Ca<sub>3</sub>CoIn<sub>3</sub>Sn<sub>2</sub> [P-62m, #189], neutral In-on-Ca antisite, 27-atom supercell; HSE06; electronic density of states near the Fermi level (within about 0.4 eV) 0.212 states/eV per atom
Ag3Cu [P4/nmm], Au substituting for Cu, 12.5% Au; r2SCAN; electronic density of states near the Fermi level (within about 0.4 eV) 0.284 states/eV per atom
Ni4AgAl5 [P4/mmm], neutral Ag vacancy, 40-atom cell; HSE12s; electronic density of states near the Fermi level (within about 0.4 eV) 0.256 states/eV per atom
gamma TiAl, Mn atom occupying an Al lattice site, 1-in-16 replacement; TM; electronic density of states near the Fermi level (within about 0.4 eV) 0.846 states/eV per atom
Pd<sub>4</sub>Ag<sub>3</sub>Cu [C2/m, #12], Hg atom occupying an Ag lattice site (next to 4 Ag and 8 Pd), 1-in-12 replacement; r²SCAN+SOC; electronic density of states near the Fermi level (within about 0.4 eV) 0.514 states/eV per atom
Fe<sub>8</sub>RuSi<sub>15</sub> [I4mm, #107]; SCAN; electronic density of states near the Fermi level (within about 0.4 eV) 0.345 states/eV per atom
Y<sub>8</sub>SbAs<sub>3</sub>Te<sub>4</sub> [R-3m, #166], neutral vacancy on the Te sublattice (site 1 of 2), 32-atom supercell; PBEsol; electronic density of states near the Fermi level (within about 0.4 eV) 0.399 states/eV per atom
V<sub>10</sub>Mn [C2/m, #12]; OFR2; electronic density of states near the Fermi level (within about 0.4 eV) 1.423 states/eV per atom
MnFe<sub>3</sub>B<sub>4</sub> [Pc, #7]; r2SCAN; electronic density of states near the Fermi level (within about 0.4 eV) 0.464 states/eV per atom; DOS spin polarization near E<sub>F</sub> -33.81 %; maximum site-projected spin moment 2.241 Bohr magnetons
MoNi2Si3 [Pmc21], neutral Ni vacancy (next to 3 Mo, 2 Ni and 5 Si), 24-atom cell; AM05; electronic density of states near the Fermi level (within about 0.4 eV) 0.306 states/eV per atom
WRu<sub>3</sub>Ge<sub>4</sub> [R3, #146]; r2SCAN; electronic density of states near the Fermi level (within about 0.4 eV) 0.582 states/eV per atom
YPdBC [P4/nmm, #129], neutral Pd-on-Y antisite, 32-atom supercell; EV93; electronic density of states near the Fermi level (within about 0.4 eV) 0.232 states/eV per atom